First-principles data

| Formula | Space group | Case | Theory | Remark | Result |
|---|---|---|---|---|---|
| RbCr3S5 | C2/m | - | r²SCAN+DMFT at 600 K with a fixed double counting | - | spectral weight on magnetic ions normalised to the total at the poorer edge of the DMFT energy gap, assigned 0 if there is no gap or a broad band sets it 49 %; mean persistent Cr moment (DMFT) 3.01 Bohr magnetons |
| monoclinic NaPr$_2$RuO$_6$ | P2$_1$/c | double counting: following, kelvin: 600 | r²SCAN+DMFT at 600 K | 4f levels left out | spectral weight on magnetic ions normalised to the total at the poorer edge of the DMFT energy gap, assigned 0 if there is no gap or a broad band sets it 52 % |
| tetragonal Sr$_4$Mo$_4$O$_{11}$ | P4/mmm | j: 0.0, double counting: following, bands: r2scan, kelvin: 600 | r²SCAN+DMFT at 600 K with J = 0 eV | - | spectral weight on magnetic ions normalised to the total at the poorer edge of the DMFT energy gap, assigned 0 if there is no gap or a broad band sets it 0.00 % |
| monoclinic V$_2$Mo$_2$C$_3$ | C2/m | - | PBEsol+DMFT at 600 K with a fixed double counting | - | spectral weight on magnetic ions normalised to the total at the poorer edge of the DMFT energy gap, assigned 0 if there is no gap or a broad band sets it 0.00 % |